At the r²SCAN level, YGeF<sub>7</sub> (P2<sub>1</sub>) shows an electrons per atom (filled shells, Y 4d) of 0.9, a band centre from the valence band top (filled shells, Y 4d) of -2.47 eV, an electrons per atom (filled shells, Ge 4s) of 0.5, a band centre from the valence band top (filled shells, Ge 4s) of -6.93 eV, an electrons per atom (filled shells, Ge 4p) of 0.7 and a band centre from the valence band top (filled shells, Ge 4p) of -4.19 eV. At the r²SCAN level, Li4Al3Si3O12Cl (P-43n) shows an electrons per atom (filled shells, Cl 3p) of 5.7 and a band centre from the valence band top (filled shells, Cl 3p) of -0.07 eV. At the r²SCAN level, HfZrMnRh (F-43m) shows an electrons per atom (filled shells, Rh 4d) of 8.2 and a band centre from the Fermi level (filled shells, Rh 4d) of -3.67 eV. According to r²SCAN, Ba3In3Ga (C2/m) has an electrons per atom (filled shells, Ba 5p) of 6.0, a band centre from the Fermi level (filled shells, Ba 5p) of -14.12 eV, an electrons per atom (filled shells, In 5s) of 1.4, a band centre from the Fermi level (filled shells, In 5s) of -5.03 eV, an electrons per atom (filled shells, In 5p) of 2.6 and a band centre from the Fermi level (filled shells, In 5p) of -1.49 eV. At the r²SCAN level, MgZrAuIn (Pmmm) shows an electrons per atom (filled shells, In 5p) of 2.7 and a band centre from the Fermi level (filled shells, In 5p) of -2.70 eV. At the r²SCAN level, Ba<sub>3</sub>Sr<sub>6</sub>In (P2<sub>1</sub>/m) shows an electrons per atom (filled shells, Ba 5p) of 6.0, a band centre from the Fermi level (filled shells, Ba 5p) of -14.76 eV, an electrons per atom (filled shells, In 5s) of 1.7, a band centre from the Fermi level (filled shells, In 5s) of -5.00 eV, an electrons per atom (filled shells, In 5p) of 3.4 and a band centre from the Fermi level (filled shells, In 5p) of -0.96 eV. According to r²SCAN, MgPdZn11 (C2/m) has an electrons per atom (filled shells, Pd 4d) of 9.6, a band centre from the Fermi level (filled shells, Pd 4d) of -3.87 eV, an electrons per atom (filled shells, Zn 3d) of 10 and a band centre from the Fermi level (filled shells, Zn 3d) of -7.92 eV. According to r²SCAN, Sc<sub>8</sub>Ga<sub>2</sub>Bi (C2/m) has an electrons per atom (filled shells, Bi 6s) of 1.7, a band centre from the Fermi level (filled shells, Bi 6s) of -11.61 eV, an electrons per atom (filled shells, Bi 6p) of 3.9 and a band centre from the Fermi level (filled shells, Bi 6p) of -3.36 eV.